First-principles data

Formula, Space group, Case, Theory, Remark, Surface energy per unit area [J/m2]
hafnium zirconate, #65, "(010) facet, 10.4 Å slab", PBE, -, 1.07
CdZn4Se5, #119, "(100) facet, 8.2 Å slab", MACE-MPA-0+D3(BJ) (machine-learned potential), -, 0.52
PtNi2, #71, "(001) facet, 15.5 Å slab", r2SCAN, doubtful: it includes the strain energy of another functional's geometry, 2.20
TlYS2, R-3m, "(11-20) surface, 7.9 Å film", vdW-DF-C09, -, 0.90
RuNiGe2, #4, "(100) facet, 14.3 Å slab", PBE, -, 1.40
MoSiC2, #156, "(11-20) facet, 9.4 Å slab", PBE, -, 1.89
orthorhombic MgSiN2, Pna21, "(100) surface, 8.0 Å film", CHGNet 0.3.0+D3(BJ) (machine-learned potential), -, 1.97
D022 vanadium trialuminide, -, "(100) facet, 7.5 Å slab", PBE, -, 1.91
Co2ZrSi2, #139, "(100) facet, 7.4 Å slab", revPBE, -, 2.56
FeB-type TiSi, Pnma, "(100) surface, 6.5 Å film", PBEsol, -, 2.57
BaZn2Sn2, #129, "(100) facet, 9.5 Å slab", PBEsol, -, 0.69
ScInN2, #12, "(010) facet, 6.5 Å slab", PBE, -, 1.85
C4Si, R-3m, "(10-11) surface, 9.5 Å film", r2SCAN, doubtful: it includes the strain energy of another functional's geometry, 2.47
In5P3Bi2, #119, "(100) facet, 6.6 Å slab", r2SCAN, doubtful: it includes the strain energy of another functional's geometry, 0.50
ullmannite-type PdSbSe, -, "(001) facet, 9.5 Å slab", PET-OMat-S (machine-learned potential), -, 0.39
InGa5P6, #8, "(010) facet, 17.5 Å slab", PBE+D3, doubtful: it includes the strain energy of another functional's geometry, 0.94
Ba3Cd2As4, #12, "(010) facet, 7.0 Å slab", MACE-MPA-0 (machine-learned potential), -, 0.61
CuPt-ordered GaAlAs2, R3m, "(11-20) surface, 4.1 Å film", MS2, doubtful: it includes the strain energy of another functional's geometry, 0.65
dicalcium cuprate, #71, "(010) facet, 3.8 Å slab", MACE-MPA-0 (machine-learned potential), -, 0.98
Cr3TaCN3, #156, "(11-20) facet, 4.1 Å slab", r2SCAN, doubtful, 2.66
GeSiCSn, R3m, "(11-20) surface, 7.4 Å film", r2SCAN, doubtful: it includes the strain energy of another functional's geometry, 1.25
KO3Br, #160, "(11-20) facet, 8.9 Å slab", r2SCAN+D3(BJ)-ATM, -, 0.27
FeBC, #186, "(10-10) facet, 9.4 Å slab", PET-OMat-S (machine-learned potential), "doubtful: the cells may differ in a second way, such as a distortion that only some of them made, so their differences needn't come from the stated change", 1.83
tetragonal lanthanum carbide, -, "(110) facet, 14.0 Å slab", PET-OMAD-S (machine-learned potential), -, 0.34
GeSiO4, #20, "(110) facet, 15.0 Å slab", LDA, doubtful: it includes the strain energy of another functional's geometry, 1.06
Li5TlIn, #160, "(11-20) facet, 4.6 Å slab", LDA, -, 0.72
rock-salt ZnO, Fm-3m, "(001) surface, 8.5 Å film", WC, doubtful: it includes the strain energy of another functional's geometry, 0.78
D024 HfPd3, -, "(0001) facet, 16.3 Å slab", PBE, -, 1.53
B1 cadmium(II) selenide, -, "(110) facet, 6.0 Å slab", PBE, doubtful: it includes the strain energy of another functional's geometry, 0.52
L12 Fe3Ge, -, "(111) facet, 8.3 Å slab", PBEsol, -, 1.82
zinc-blende indium monoantimonide, -, "(110) facet, 14.1 Å slab", r2SCAN, doubtful: it includes the strain energy of another functional's geometry, 0.44
LiC, Immm, "(010) surface, 12.0 Å film", r2SCAN, doubtful: it includes the strain energy of another functional's geometry, 0.94